Calculated properties

formula  case  method  remark  zero point energy (ZPE) [eV]
gaseous SbH2(NiPr2)⁺  doublet, cation of: (diisopropylamido)dihydridoantimony  ωB97X-D3(BJ)  the ion is at best metastable  5.722